DFT results

compound  case  method  remark  charge transition level above the Ge VBM for 0 → -1, at the fixed geometry of the initial charge state [eV]  relaxation energy after the vertical transition from charge 0 to -1 [eV]  charge transition level above the Ge VBM for -1 → 0, at the fixed geometry of the initial charge state [eV]  relaxation energy after the vertical transition from charge -1 to 0 [eV]  mass-weighted displacement ΔQ between charge states 0 and -1 [amu^½ Å]
vacant Ge site near the boundary between GeO2 and a Ge(001) substrate  8.4 Å into the Ge from interface 2, at a site bonded to 4 Ge  HSE06  one site in one model; not converged with the cell's size; this method missed its lab check  0.12  0.09  -0.07  0.10  2.8